Simulation summary

PBEsol predicts that Pd2CuPb in P-6m2 (at 4 GPa) has a near-Fermi-level density of states (DOS, window half-width ≈ 0.2 eV) of 0.544 states/eV per atom.